With DFT-LDA, we obtain for a (010) slab of MnP-type platinum monosilicide (3.6 Å film) (remark: doubtful) a DOS within ~0.4 eV of EF of 0.541 states/eV per atom.
With HSE06@PBE, we obtain for a (110) slab of zinc-blende SiGe (F-43m, #216) (7.9 Å film, hydrogen-capped) a VBM depth below vacuum of 4.93 eV.
With MS2, we obtain for a S substitutional on Se in a sheet of Sb2 Se1 Te2 (1 in 7) (remark: doubtful) a VBM depth below vacuum of 5.13 eV.
Calculations on SnGeS2 (Cm) with DFT (PBEsol) yield a unit-cell parameter a of 6.838 angstrom, a lattice parameter b of 3.901 angstrom, a c-axis length of 6.803 angstrom, a ρ of 4.949 g/cc, a mean distance to the closest neighbouring atom of 2.635 angstrom and a lattice parameter β (conventional cell) of 109.1 °.
Calculations on a (110) slab of Pt4 Ru1 (I4/mmm, #139) (7.8 Å film) with DFT (PBE) yield a WF of 5.48 eV.
With DFT (PBE), we obtain for an Al substitutional on Ge in Ge1 Si7 (P-43m, #215) (1 in 8) a unit-cell parameter a of 5.512 angstrom, a ⟨d⟩ from the doped site to its 4 NNs of 2.432 angstrom and a volumetric strain based on volume per atom of 0.192 %.
With DFT (PBEsol), we obtain for Co9 Ta2 W1 (R3m, #160) a unit-cell parameter a of 5.069 angstrom, a c-axis length of 18.42 angstrom, a ρ of 13.08 g/cc, a mean distance to the closest neighbouring atom of 2.451 angstrom and a mean interatomic distance between tantalum and its 12 nearest neighbouring atoms of 2.546 angstrom.
With DFT (PBE), we obtain for Cd4 Se3 Te1 (P-43m, #215) a formation enthalpy of -0.58 eV/atom.
Calculations on a neutral Al-on-Bi antisite in rhombohedral BiAlO3 (R3c) (40-atom cell, from the pure elements) with DFT (PBEsol) yield a formation enthalpy of -2.09 eV.
With PBE+D3(BJ), we obtain for a sheet of LaOBiS2 (P4/nmm) (2 layers) a cleavage energy Ecl of 0.70 J/m^2.
Calculations on Mg1 O6 Zn5 (P3m1, #156) with DFT (PBEsol) yield a unit-cell parameter a of 3.241 angstrom and a c-axis length of 15.56 angstrom.
Calculations on Al1 Ga1 Sb2 (R3m, #160) with DFT (PBE) yield a volume of 30.2 Å3/atom.